Simulation summary

crystal  space group  theory  V/N [Å^3/atom]
Fe7Pt8Ni  #65  SevenNet-0 (machine-learned potential)  14.0